First-principles data

| Crystal | Symmetry | Method | ΔH_f [eV atom⁻¹] |
|---|---|---|---|
| monoclinic lanthanum calcium oxyborate (Ca4LaO(BO3)3) | #8 | r2SCAN meta-GGA | -3.21 |
| trigonal BaScReO6 | #149 | r2SCAN meta-GGA | -2.73 |
| tetragonal Bi2O2IBr | #99 | r²SCAN+rVV10 | -1.19 |
| Rb3K5H8 | R-3m | r2SCAN meta-GGA | -0.27 |